DFT results

| compound | symmetry | system | theory | energy of cleavage [J/m2] |
|---|---|---|---|---|
| Sn4S4Te3Se | #156 | two-dimensional crystal, 1-layer slab | PBEsol+D3 | 0.50 |